* CoIn4 [Im-3m]: DFT (LDA) formation energy per atom -0.02 eV atom⁻¹
* monoclinic CuPt$_2$Co$_3$ [C2/m, no. 12]: DFT-r2SCAN formation energy per atom -0.08 eV atom⁻¹